[optPBE-vdW] Mo3WSi4Ge4 [Immm] (remark: doubtful: it includes the strain energy of another functional's geometry): energy of mixing from MoSiGe and WSiGe in the Cmmm structure = 0.137 meV/atom